DFT results

PdPtGe [F-43m, No. 216] by MS1 => ΔH<sub>f</sub> -0.51 eV/atom
Cd<sub>3</sub>Mn<sub>2</sub>SeTe<sub>4</sub> [I-4m2, No. 119] by CAM-B3LYP (remark: not the ground state) => theoretical E<sub>gap</sub> 3.90 eV